DFT results

crystal	space group	system	functional	electron band mass [mₑ]
AuBiF<sub>4</sub>	Cmmm	-	PBE	0.65
Ag<sub>2</sub>MgHgAs<sub>2</sub>S<sub>6</sub>	P1	under uniaxial strain of -0.75% in the [100] direction	PBEsol	0.44